Computed values

According to N12-SX, MnFeSe2 [P-4m2] has a maximum local spin moment of 3.088 μ_B.

At the rSCAN level, Ir3Co [Pm-3m] (on the lattice of Ir3Rh) (remark: doubtful) shows an average v_F of 4.013 10⁵ m/s.

According to PBEsol, NbPdSi [#62] has a cell volume per atom of 15 Å^3/atom.

At the PET-OMat-S (machine-learned potential) level, ZrTaMo2Ge2 [#99] (remark: doubtful: the cell is unstable against strain in DFT) shows an elastic modulus C11 of 202.1 GPa, an elastic modulus C12 of 228.5 GPa, an elastic modulus C13 of 102.2 GPa, an elastic modulus C33 of 343.3 GPa and an elastic modulus C44 of 69.09 GPa.

According to PET-MAD-S 1.6 (machine-learned potential), KHCl2 [#140] has an E_f of -1.4 eV per atom.

According to PET-OMAD-S (machine-learned potential), Pb3CdS2Se2 [#160] has an E_f of -0.5 eV per atom.

According to HSE03, Zr2GaC [#12] has a cell volume per atom of 17 Å^3/atom.

According to PBEsol, MgHgGe2As4 [#82] (uniaxially strained by -1.2% along [001]) (remark: without LO-TO splitting) has a top zone-centre optical mode of 292 1/cm.